Calculations on Cu2CdGeTeS3 in Cm, No. 8 with DFT (r2SCAN) yield a C11 of 118 GPa, a C12 of 36.7 GPa, a C13 of 55.3 GPa, a C22 of 111 GPa, a C23 of 59.4 GPa and a C33 of 86.8 GPa.

With DFT (r2SCAN), we obtain for BiScO4 in P2/c, No. 13 a vibrational free energy at 50 K of 64 meV per atom, a vibrational free energy at 100 K of 63 meV per atom, a vibrational free energy at 200 K of 54 meV per atom, a vibrational free energy at 298 K of 38 meV per atom, a vibrational free energy at 600 K of -48 meV per atom and a vibrational free energy at 1000 K of -217 meV per atom.